Calculated properties

r²SCAN predicts that orthorhombic GaAlCuLiSe4 in Ama2 has a CBM effective mass of 0.16 mₑ.

MGGAC gives monoclinic As4Se2S3 in C2/c a CBM effective mass of 0.57 mₑ.

HSE gives GeP4S7 in P-3m1 a CBM effective mass of 0.29 mₑ.

mBEEF predicts that trigonal Ga2SiGeO6 in P31m has a CBM effective mass of 0.32 mₑ.

MS-B86bl gives tetragonal HgF2 in P42/mnm a CBM effective mass of 0.38 mₑ.

TM predicts that β-GaAgO2 (under biaxial strain of +1% in the (100) plane) (remark: doubtful: the gap is so narrow that the bands may be inverted) has a CBM effective mass of 0.19 mₑ.

SCAN gives tetragonal Al2InScN4 in P4/mmm a CBM effective mass of 0.28 mₑ.

r²SCAN gives trigonal Bi2BaS6 in P-31m a CBM effective mass of 0.65 mₑ.

rev-vdW-DF2 predicts that hexagonal WSSe in P-6m2 (under biaxial strain of -0.5% in the (0001) plane) (remark: doubtful) has a CBM effective mass of 0.45 mₑ.

MGGAC gives PbAg2C2O6 in P-3 a CBM effective mass of 1.23 mₑ.

HSE06+D3 gives monoclinic InSe in C2/m a CBM effective mass of 0.24 mₑ. When InSe (phase not stated) is measured, the electron mass is 0.143 m_e.

DFT-LDA predicts that K4In4As3P in P1 (remark: doubtful: the gap is so narrow that the bands may be inverted) has a CBM effective mass of 0.15 mₑ.